Computed values

At the DFT-PBEsol level, half-Heusler HfNiSi shows a K_0 of 168 GPa.
According to MACE-MPA-0 (machine-learned potential), Re2Cr (space group #164) has a K_0 of 235 GPa.
According to rev-vdW-DF2, SrZrN2 (space group #166) has a K_0 of 154 GPa.
At the MACE-MPA-0+D3(BJ) (machine-learned potential) level, GeTi2O6 (space group #5) shows a K_0 of 14 GPa.
According to PBE+D3, rock-salt AgBr (space group Fm-3m) has a K_0 of 44 GPa. Experiment gives it a bulk modulus of 40.7 GPa (298 K, adiabatic).
According to DFT-PBEsol, SiO2 (silica) (space group #46) has a K_0 of 26 GPa. Experiment gives SiO2 (amorphous) a bulk modulus of 38 GPa (293 K).
According to DFT-PBEsol, ScCo2 (space group Fd-3m) has a K_0 of 93 GPa.
At the PET-OMat-S (machine-learned potential) level, MnAg (space group #166) (remark: not the ground state) shows a K_0 of 82 GPa.
At the MACE-MPA-0 (machine-learned potential) level, CoTi2O4 (space group #227) shows a K_0 of 162 GPa.
According to MACE-MPA-0 (machine-learned potential), PtLiAu2 (space group #10) has a K_0 of 114 GPa.
At the DFT-PBE level, Pb2GaSbO6 (space group #123) shows a K_0 of 144 GPa.
At the SevenNet-l3i5 (machine-learned potential) level, Mg3Cu2O5 (space group I4/mmm) shows a K_0 of 163 GPa.
According to SevenNet-0+D3(BJ) (machine-learned potential), ordered MoS1.5Te0.5 (space group #44) has a K_0 of 59 GPa.
At the MACE-MPA-0+D3(BJ) (machine-learned potential) level, MgCd2SnO4 (space group #38) (remark: doubtful: it relaxed to a cell whose proportions differ from the given one's by over 8%) shows a K_0 of 76 GPa.
At the DFT-PBE level, CaTiO2Se (space group #156) shows a K_0 of 100 GPa.
According to MACE-MPA-0 (machine-learned potential), Pd2Fe3 (space group #166) has a K_0 of 149 GPa.